Computed values

compound; space group; theory; result
Cu2 F2 H3 K1 O8 P2; C2/m; r²SCAN+U; "nearest neighbours (H–O) 0.97 Å; nearest neighbours (P–O) 1.50 Å; nearest neighbours (P–F) 1.61 Å; nearest neighbours (Cu–O) 1.95 Å; nearest neighbours (K–O) 2.75 Å"
Y8MgC4; C2/m; DFT (r2SCAN); "nearest neighbours (Y–C) 2.48 Å; nearest neighbours (Y–Mg) 3.60 Å"
KBaTaS4; P21/m; r²SCAN+rVV10; "nearest neighbours (Ta–S) 2.26 Å; nearest neighbours (Ba–S) 3.15 Å; nearest neighbours (K–S) 3.22 Å"
HfCuBi; Pmma; r²SCAN+rVV10; "nearest neighbours (Cu–Cu) 2.44 Å; nearest neighbours (Hf–Cu) 2.71 Å; nearest neighbours (Cu–Bi) 2.72 Å"
Al2 Au8 Ge1; C2/m; DFT (r2SCAN); "nearest neighbours (Au–Al) 2.63 Å; nearest neighbours (Au–Ge) 2.70 Å"
La4 Se5 Sr1; C2/m; r²SCAN+rVV10; "nearest neighbours (La–Se) 2.99 Å; nearest neighbours (Sr–Se) 3.04 Å"
Ac2 Li1 Pu1 S5; Cmc21; DFT (r2SCAN); "nearest neighbours (Li–S) 2.37 Å; nearest neighbours (Pu–S) 2.69 Å; nearest neighbours (Ac–S) 3.00 Å"
La1 Sc2 Y1; Cmmm; DFT (r2SCAN); "nearest neighbours (La–Sc) 3.41 Å; nearest neighbours (Y–Sc) 3.41 Å"
In3 Pd6 Zn1; P21/m; DFT (r2SCAN); "nearest neighbours (Pd–Zn) 2.59 Å; nearest neighbours (Pd–In) 2.66 Å"
Pd4 Sb4 Sr3; Immm; r²SCAN+rVV10; "nearest neighbours (Pd–Sb) 2.58 Å; nearest neighbours (Sr–Sb) 3.41 Å; nearest neighbours (Sr–Pd) 3.45 Å"
Ga2 Ir2 Mn1 Ni1 Ti2; P-4m2; DFT (r2SCAN); "nearest neighbours (Ti–Ir) 2.60 Å; nearest neighbours (Ti–Ni) 2.60 Å; nearest neighbours (Ir–Ga) 2.62 Å; nearest neighbours (Ni–Ga) 2.62 Å; nearest neighbours (Mn–Ga) 2.68 Å"
Ba1 Sb2 Zr1; R-3m; r²SCAN+rVV10; "nearest neighbours (Zr–Sb) 2.97 Å; nearest neighbours (Ba–Sb) 3.43 Å"
YRh3Si7; R-3c; DFT (r2SCAN); "nearest neighbours (Rh–Si) 2.43 Å; nearest neighbours (Y–Rh) 3.07 Å"
TlHgIF2; P21/m; r²SCAN+rVV10; "nearest neighbours (Hg–F) 2.21 Å; nearest neighbours (Tl–F) 2.54 Å; nearest neighbours (Hg–I) 2.68 Å"
Cl5 K2 Rb1 Tl2; Immm; r²SCAN+rVV10; "nearest neighbours (K–Cl) 3.11 Å; nearest neighbours (Rb–Cl) 3.17 Å; nearest neighbours (Tl–Cl) 3.17 Å"
Cu3 Ni1; Pnma; DFT (r2SCAN); "nearest neighbours (Cu–Cu) 2.48 Å; nearest neighbours (Ni–Cu) 2.49 Å; nearest neighbours (Ni–Ni) 2.49 Å"
In6 Rh1 Zn2 Zr2; P4/mmm; DFT (r2SCAN); "nearest neighbours (Rh–In) 2.69 Å; nearest neighbours (Zn–In) 2.90 Å; nearest neighbours (Zr–Zn) 2.99 Å"
Cd1 F1 H1 O1; P212121; DFT (r2SCAN); "nearest neighbours (O–H) 0.98 Å; nearest neighbours (H–F) 1.74 Å; nearest neighbours (Cd–O) 2.24 Å"
Ba8In2Sn; C2/m; DFT (r2SCAN); "nearest neighbours (Ba–In) 3.53 Å; nearest neighbours (Ba–Sn) 3.60 Å"
O13 Pb4 Pt2 Sb2; Imm2; DFT (r2SCAN); "nearest neighbours (Sb–O) 1.98 Å; nearest neighbours (Pt–O) 2.01 Å; nearest neighbours (Pb–O) 2.29 Å"
As3 Sc2 Y1; Immm; DFT (r2SCAN); "nearest neighbours (Sc–As) 2.74 Å; nearest neighbours (Y–As) 2.81 Å"
As1 Bi1 K4 Na2; P-6m2; r²SCAN+rVV10; "nearest neighbours (Na–As) 3.17 Å; nearest neighbours (Na–Bi) 3.17 Å; nearest neighbours (K–K) 3.37 Å; nearest neighbours (K–As) 3.50 Å"
Cl3 K1 Ti1; P1; r²SCAN+U+rVV10; "nearest neighbours (Ti–Cl) 2.53 Å; nearest neighbours (K–Cl) 3.14 Å"
Ca1 Hf4 N5; R-3m; DFT (r2SCAN); "nearest neighbours (Hf–N) 2.20 Å; nearest neighbours (Ca–N) 2.46 Å"
K2 O12 Pt3 Pu1; R-3m; DFT (r2SCAN); "nearest neighbours (Pt–O) 1.95 Å; nearest neighbours (Pu–O) 1.99 Å; nearest neighbours (K–O) 2.89 Å"
Hf2 Pt9 Sc1; P4/mmm; DFT (r2SCAN); "nearest neighbours (Hf–Pt) 2.80 Å; nearest neighbours (Pt–Pt) 2.82 Å; nearest neighbours (Sc–Pt) 2.83 Å"
Y6InTe5; C2/m; r²SCAN+rVV10; "nearest neighbours (Y–In) 2.98 Å; nearest neighbours (Y–Te) 3.08 Å"
Al1 Ga2 Ti2; P4/m; DFT (r2SCAN); "nearest neighbours (Ti–Al) 2.66 Å; nearest neighbours (Ga–Ga) 2.67 Å; nearest neighbours (Ga–Al) 2.73 Å"
Cu1 Li1 O9 P3; P-1; DFT (r2SCAN); "nearest neighbours (P–O) 1.47 Å; nearest neighbours (Cu–O) 1.92 Å; nearest neighbours (Li–O) 1.96 Å"
Nb1 Si2 Zr1; Pmc21; DFT (r2SCAN); "nearest neighbours (Si–Si) 2.42 Å; nearest neighbours (Nb–Si) 2.67 Å; nearest neighbours (Zr–Si) 2.68 Å"
Am2 C1 O7 Si1; P-1; DFT (r2SCAN); "nearest neighbours (C–O) 1.27 Å; nearest neighbours (Si–O) 1.62 Å; nearest neighbours (Am–O) 2.36 Å"
K2 Se6 Sr2 U1; C2/m; r²SCAN+rVV10; "nearest neighbours (U–Se) 2.70 Å; nearest neighbours (Sr–Se) 3.07 Å; nearest neighbours (K–Se) 3.27 Å"